First-principles data

Within B3LYP-D4/C-PCM with no outer waters, aqueous [Hf(C3H6NO2)(OH)3(H2O)] (distorted octahedral, singlet, ligand bound by 1 amine N and 1 carboxyl O; ligand, in any protonation state: L-alaninate) is found to have a bond distance between the hafnium centre and the carboxyl O donor atom of 2.151 angstrom, a Hf–N(amine) bond length of 2.386 angstrom, a shortest Hf–OH bond length of 2.000 angstrom, a length of the longest hafnium–hydroxide bond of 2.020 angstrom and a d(Hf–OH2) of 2.355 angstrom.